RPBE//rev-vdW-DF2 predicts that Si-terminated C54-TiSi2(111) with an adlayer of H atoms (1.36 nm² of surface per periodic cell) (remark: not checked against measurements; the surface itself rearranges) has an average formation energy per adsorbed species at 13.2 per square nanometre, relative to H2 in the gas phase of -0.07 eV, an average formation energy per adsorbed species at 13.9 per square nanometre, relative to H2 in the gas phase of -0.07 eV, an average formation energy per adsorbed species at 17.6 per square nanometre, relative to H2 in the gas phase of -0.04 eV, an average formation energy per adsorbed species at 22.0 per square nanometre, relative to H2 in the gas phase of -0.03 eV and an average formation energy per adsorbed species at 23.5 per square nanometre, relative to H2 in the gas phase of 0.00 eV.